At the PBEsol level, Y incorporated on the Ba sublattice (YBa) in BaCaO2 [No. 62] (1 of 8 replaced) (remark: doubtful: the moment doesn't fit the electron count, so bands are partly filled on this k-mesh) shows a total spin magnetic moment of the cell of 0.649 μB and a highest spin magnetic moment among all atomic sites of 0.034 μB.
At the optB88-vdW level, a neutral In vacancy in CoIn2O4 [Fd-3m] (28-atom cell) shows a total spin magnetic moment of the cell of 15 μB and a highest spin magnetic moment among all atomic sites of 2.832 μB.
According to r2SCAN+D3(BJ), Se incorporated on the Cl sublattice (SeCl) in ZrCl2I2 [No. 13] (1 of 12 replaced) has a total spin magnetic moment of the cell of 1 μB and a highest spin magnetic moment among all atomic sites of 0.432 μB.
At the PBEsol level, Nb incorporated on the vanadium sublattice (Nb_V) in SrVO3 [No. 11] (1 of 6 replaced) shows a total spin magnetic moment of the cell of 6 μB and a highest spin magnetic moment among all atomic sites of 0.918 μB.
At the r2SCANh level, a neutral vacancy on the Br sublattice (VBr) in RbMnCl2Br [No. 140] (30 atoms per supercell) (remark: doubtful) shows a total spin magnetic moment of the cell of 0.000 μB and a highest spin magnetic moment among all atomic sites of 4.514 μB.
At the HSE06 level, Fe incorporated on the Pt sublattice (FePt) (next to 3 Pt and 3 Te) in mitrofanovite Pt3Te4 [No. 166] (1 of 12 replaced) shows a total spin magnetic moment of the cell of 3.047 μB and a highest spin magnetic moment among all atomic sites of 3.328 μB.
According to OFR2, a neutral vacancy on the H sublattice (VH) in LiH2AsOF6 [No. 74] (44 atoms per supercell) has a total spin magnetic moment of the cell of 1 μB.
At the optB88-vdW level, W incorporated on the Mo sublattice (WMo) (site 1 of 2) in α-nickel(II) molybdate [No. 12] (1 of 4 replaced) shows a total spin magnetic moment of the cell of 8 μB and a highest spin magnetic moment among all atomic sites of 1.547 μB.
According to HSE06, Ru substituting for Mn in rock-salt MnN [Fm-3m] (1 in 16) (remark: not the ground state) has a total spin magnetic moment of the cell of 59 μB and a highest spin magnetic moment among all atomic sites of 3.779 μB.
At the PBEsol level, N incorporated on the O sublattice (NO) (6-fold site) in KNaGdTaO5 [No. 129] (1 of 20 replaced) (remark: doubtful) shows a total spin magnetic moment of the cell of 28.76 μB and a highest spin magnetic moment among all atomic sites of 6.876 μB.
According to N12, O incorporated on the F sublattice (OF) in potassium trifluorostannate(II) [No. 148] (8.33% O substitution) has a total spin magnetic moment of the cell of 1 μB and a highest spin magnetic moment among all atomic sites of 0.317 μB.
According to LDA, vanadium incorporated on the Mo sublattice in molybdite (molybdic anhydride) (25% V substitution) (remark: doubtful: the moment doesn't fit the electron count, so bands are partly filled on this k-mesh) has a total spin magnetic moment of the cell of 0.837 μB and a highest spin magnetic moment among all atomic sites of 0.366 μB.
According to PBEsol, N incorporated on the O sublattice (NO) (site 2 of 2) in a sheet of dichlorodioxomolybdenum(VI) (1 of 8 replaced) has a total spin magnetic moment of the cell of 1 μB and a highest spin magnetic moment among all atomic sites of 0.321 μB.
At the PBEsol level, Cu incorporated on the Mn sublattice (CuMn) in dicesium manganese tetrachloride [No. 12] (1 of 4 replaced) shows a total spin magnetic moment of the cell of 4 μB and a highest spin magnetic moment among all atomic sites of 4.324 μB.
According to PBEsol, Rh incorporated on the Ni sublattice (RhNi) in ilmenite nickel titanium trioxide (1 of 8 replaced) (remark: not the ground state) has a total spin magnetic moment of the cell of 13 μB and a highest spin magnetic moment among all atomic sites of 1.459 μB.
According to r2SCAN, a neutral As vacancy (site 3 of 6) in GaAl6As6Sb [Cm] (42-atom cell) has a total spin magnetic moment of the cell of 1 μB and a highest spin magnetic moment among all atomic sites of 0.109 μB.
At the vdW-DF2 level, neutral F in an interstitial position (F_i) in BaOsCoO6 [No. 149] (27 atoms per supercell) shows a total spin magnetic moment of the cell of 1.998 μB and a highest spin magnetic moment among all atomic sites of 0.572 μB.
According to r2SCAN, S incorporated on the Br sublattice (SBr) in KHBr2 [No. 140] (1 of 16 replaced) has a total spin magnetic moment of the cell of 1 μB and a highest spin magnetic moment among all atomic sites of 0.169 μB.
According to B1WC, Se incorporated on the As sublattice (SeAs) in tristrontium diarsenide [No. 12] (1 of 14 replaced) (remark: doubtful) has a total spin magnetic moment of the cell of 1 μB.
According to r2SCAN+D3(BJ), a neutral vacancy on the P sublattice (VP) in CaP2O4H4 [No. 15] (44 atoms per supercell) has a total spin magnetic moment of the cell of 1 μB and a highest spin magnetic moment among all atomic sites of 0.139 μB.
At the PBEsol level, Pd incorporated on the Cu sublattice (PdCu) in delafossite copper(I) gallium oxide (25% Pd substitution) (remark: doubtful: the moment doesn't fit the electron count, so bands are partly filled on this k-mesh) shows a total spin magnetic moment of the cell of 0.515 μB and a highest spin magnetic moment among all atomic sites of 0.160 μB.
At the r2SCAN+rVV10 level, neutral interstitial Mn (Mn_i) in BaMnS2O8 [No. 148] (36 atoms per supercell) shows a total spin magnetic moment of the cell of 20 μB and a highest spin magnetic moment among all atomic sites of 4.442 μB.
At the WC level, N incorporated on the O sublattice (NO) (6-fold site) in RbSr2BiO5 [No. 71] (1 of 20 replaced) shows a total spin magnetic moment of the cell of 1 μB and a highest spin magnetic moment among all atomic sites of 0.792 μB.
At the r2SCAN+rVV10 level, Cu incorporated on the vanadium sublattice (Cu_V) in vanadium(II) selenide [No. 63] (1 of 16 replaced) (remark: doubtful: the moment doesn't fit the electron count, so bands are partly filled on this k-mesh) shows a total spin magnetic moment of the cell of 2.614 μB and a highest spin magnetic moment among all atomic sites of 2.492 μB.